[r²SCAN] TmNi2Sn (space group P63/mmc): formation enthalpy = -0.54 eV atom⁻¹
[r2SCAN+D4] H2SeO3 (space group P-1): formation enthalpy = -0.90 eV atom⁻¹ [measured: H2SeO3 (P212121): formation enthalpy = -524.46 kJ/mol, or -0.90594 eV/atom (298 K)]
[r²SCAN] Hf3Ir3Ge2Sb (space group P-62m): formation enthalpy = -0.77 eV atom⁻¹
[r²SCAN] Co2B2O5 (cobalt pyroborate) (space group P-1): formation enthalpy = -1.93 eV atom⁻¹
[r2SCAN+rVV10] V2SeS (space group P-6m2): formation enthalpy = -1.18 eV atom⁻¹
[r²SCAN] YCoB2 (space group Pnma): formation enthalpy = -0.49 eV atom⁻¹
[r2SCAN+U] Co(BF4)F (space group C2/c): formation enthalpy = -2.75 eV atom⁻¹
[r²SCAN] AcCu3Te3 (space group R-3): formation enthalpy = -0.65 eV atom⁻¹
[r²SCAN] PdAg2Ga6 (space group P-3m1): formation enthalpy = -0.10 eV atom⁻¹
[PBE] LiVI3 (space group R3c): formation enthalpy = -0.70 eV atom⁻¹
[r²SCAN] YbNiC2 (space group Cc), without spin polarization: formation enthalpy = -0.35 eV atom⁻¹
[r²SCAN] LaBiN2 (space group C2/c): formation enthalpy = -0.53 eV atom⁻¹
[r²SCAN] Y3Zr7Si8 (space group P-62m): formation enthalpy = -0.76 eV atom⁻¹
[PBE] MnRu (space group P63/mmc): formation enthalpy = 0.05 eV atom⁻¹
[r²SCAN] MnO (manganous oxide) (space group Pmn21): formation enthalpy = -1.85 eV atom⁻¹ [measured: MnO (Fm-3m): formation enthalpy = -2.1 eV/atom]
[PBE] Na5LiO3 (space group C2/m): formation enthalpy = -1.27 eV atom⁻¹
[PBE] CsLi5O3 (space group Pmma): formation enthalpy = -1.56 eV atom⁻¹
[r²SCAN] Nd2O3 (neodymium sesquioxide) (space group Cmc21): formation enthalpy = -3.59 eV atom⁻¹ [measured: Nd2O3 (A-type, P-3m1): formation enthalpy = -1809 kJ/mol (298 K)]
[vdW-DF3-opt2] LuBiSe3 (space group C2/m): formation enthalpy = -1.07 eV atom⁻¹
[PBE] Cs2CoSiO4 (space group Cmc21): formation enthalpy = -1.88 eV atom⁻¹
[r²SCAN] K3RhO4 (space group I-42m): formation enthalpy = -1.18 eV atom⁻¹
[r2SCAN+U] Mg2CrRuO6 (space group R3): formation enthalpy = -2.24 eV atom⁻¹
[r2SCAN+U+rVV10] Tl3CrCl5 (space group C2/c): formation enthalpy = -1.20 eV atom⁻¹
[r²SCAN] Cs7KPdP (space group Pm): formation enthalpy = -0.17 eV atom⁻¹
[r²SCAN] CsRb2ScTa2O8 (space group P-3m1): formation enthalpy = -2.88 eV atom⁻¹
[r²SCAN] ordered Ga0.75Al0.25N (space group Pm): formation enthalpy = -0.89 eV atom⁻¹
[r²SCAN] Ce2Mn2Cu6Zn9 (space group R-3m): formation enthalpy = -0.20 eV atom⁻¹
[r2SCAN+U] ZnNiTcO4 (space group Imm2): formation enthalpy = -1.61 eV atom⁻¹
[r²SCAN] ThNBr (space group P4/nmm), no spin: formation enthalpy = -2.24 eV atom⁻¹
[r2SCAN+U] Mg2Mn3O8 (space group R-3m): formation enthalpy = -2.24 eV atom⁻¹
[r2SCANh] HfTi2O6 (space group P-3): formation enthalpy = -3.49 eV atom⁻¹
[r2SCAN+rVV10] Be(OCN)2 (space group P-4m2): formation enthalpy = -0.85 eV atom⁻¹